tetragonal CuInGeS₄ (I4̄); PET-OMat-S (machine-learned potential); average volume per atom: 23.0 Å^3/atom